Calculated properties

[r2SCAN] In4CdS3 [P2/c]: density of states N(E) averaged over approximately EF ± 0.4 eV = 0.265 states/eV per atom
[r²SCAN+SOC] Ba4Sn2Sb5 [No. 10]: density of states N(E) averaged over approximately EF ± 0.4 eV = 0.397 states/eV per atom
[EV93] Fe12Si5 [No. 155]: density of states N(E) averaged over approximately EF ± 0.4 eV = 0.760 states/eV per atom, spin polarisation near the Fermi level = -39.62 %, maximum local spin moment = 2.585 μB
[r2SCAN] SnSi6C3Ge4 [Imm2]: density of states N(E) averaged over approximately EF ± 0.4 eV = 0.118 states/eV per atom
[rev-vdW-DF2] Zr4S5Se2Te [No. 156], at 8 GPa (remark: doubtful: the average over energy may be far from the value at the Fermi level itself, and can even change the other way): density of states N(E) averaged over approximately EF ± 0.4 eV = 0.451 states/eV per atom
[rev-vdW-DF2] Pu3Pb [No. 99]: density of states N(E) averaged over approximately EF ± 0.4 eV = 3.348 states/eV per atom, maximum local spin moment = 5.257 μB
[PBEsol] Hf2Ni4ZnGa [No. 162]: density of states N(E) averaged over approximately EF ± 0.4 eV = 0.595 states/eV per atom, E − E(P-3m1 ordering) = -0.179 meV/atom
[rev-vdW-DF2] TaMo4Se10 [No. 1], at 1.5 GPa: density of states N(E) averaged over approximately EF ± 0.4 eV = 0.349 states/eV per atom